compound & case & theory & remark & result \\
\hline
an O vacancy with added 2 H near the interface of amorphous Al2O3 on amorphous InGaZn4O7 & 0.7 Å into the amorphous Al2O3 from interface 1 & HSE06 hybrid DFT & one site in one model; one charge is only metastable; the passivant doesn't stay bonded at the defect; includes a wider rearrangement of the stack; this method missed its lab check & +4/+3 CTL referenced to the VBM of amorphous InGaZn₄O₇ 4.30 eV; +4/+2 CTL referenced to the VBM of amorphous InGaZn₄O₇ 2.70 eV \\
O vacancy with added NH near the interface of amorphous HfO₂ on amorphous InGaZn₄O₇ & 0.6 Å into the a-InGaZn₄O₇ from interface 1 & HSE06 hybrid DFT & one site in one model; a metastable level; the glass itself may hold the carrier; the passivant doesn't stay bonded at the defect; includes a wider rearrangement of the stack; this method missed its lab check & +4/+3 CTL referenced to the VBM of amorphous InGaZn₄O₇ 1.49 eV \\